First-principles data

With DFT-r2SCAN, we obtain for CsNO2 (cesium nitrite) [P3121] a bulk modulus of 13 GPa.
Calculations on beta-zinc molybdate with DFT-r2SCAN yield a bulk modulus of 148 GPa.
With r2SCAN+rVV10, we obtain for Th2LaSbTe2 [P-3m1] a bulk modulus of 76 GPa.
Calculations on InZrPt2 [P63/mmc] with DFT-r2SCAN yield a bulk modulus of 177 GPa.